Simulation summary

4H-carborundum, point defect Tc_Si, 4H polytype, charge +1, spin 1, on the quasi-cubic site of Si, about C3v symmetry, nucleus: C with 4 Si at 1.89 to 1.92 Å, 3.08 Å from the atom with the most spin by PBEsol on HSE06 geometries → isotropic HFCC for ¹³C -0.74 MHz, b(¹³C) (where A∥ = a + 2b) 0.55 MHz, N↑ − N↓ in the atom's Voronoi cell -0.003 electrons